Calculated properties

formula	symmetry	system	theory	remark	result
YGe$_{2}$	P6/mmm, hexagonal	-	PET-OMat-S (machine-learned potential)	-	ΔE$_{f}$ -0.5 eV/atom
TaTiCo4Al2	P4/mmm	2 + 2 superlattice	DFT-PBE	-	ΔE$_{f}$ -0.5 eV/atom
dibismuth tritelluride	-	free-standing 2D crystal, parallel-stacked bilayer with Te directly above non-interfacial Te	HSEsol	-	calculated band-gap energy 0.8 eV
Sb$_{2}$SeTe$_{2}$	-	free-standing 2D crystal	PBE+D3	doubtful	EA 3.8 eV